Computed values

At the r2SCAN level, cubic Hf3TiN4 in Pm-3m shows a shortest Hf–N bond length of 2.23 Å and a shortest Ti–N bond length of 2.23 Å.